Formula, Space group, Method, KNa2YCl6–KNa2YBr6 mixing energy (R3 endmembers as reference) [meV atom⁻¹]
KNa2YBr5Cl, P1, hybrid DFT (HSE06), -1.252